(100) OSc3Sn surface (P4/mbm), 12.3 Å thin film
functional: DFT-PBEsol
surface energy: 1.36 J/m²

O4Sc2Zn spinel, gallium on the scandium site, substituted fraction x = 1/8
functional: DD-r2SCANH
calculated widest gap near the Fermi level: 6.051 eV
calculated gap between filled and empty levels: 6.051 eV

AsPd5Zr (P4/mmm), neutral arsenic on the palladium site (11-fold site), 28-atom cell, μ_i = μ_i(pure element)
functional: DFT-PBEsol
formation energy: 1.74 eV

AtK2LaO6 (Fm-3m)
functional: DFT-HSE06
volume: 16.2 Å³ per atom

BaCa2Zn2Ga2 (R-3m), (11-20) surface, 11.4 Å film
functional: DFT-HSE06
remark: doubtful: it includes the strain energy of another functional's geometry
surface energy: 0.79 J/m²

alpha-KLuO8W2, zirconium on the lutetium site, substituted fraction x = 1/4
functional: DFT-r2SCAN
lattice constant a: 10.62 Å
lattice constant b: 10.26 Å
lattice constant c: 7.357 Å
mean distance from the doped site to its 6 nearest neighbours: 2.147 Å
change in volume per atom: -1.550 %

HfSb2 (P4/nmm), neutral antimony vacancy defect (5-fold site), 24-atom host supercell
functional: DFT-PBEsol
density of states within about 0.4 eV of the Fermi level: 0.418 states/eV per atom

Au6Pd2Ta (C2/m)
functional: DFT-r2SCAN
remark: doubtful
density of states within about 0.2 eV of the Fermi level: 0.471 states/eV per atom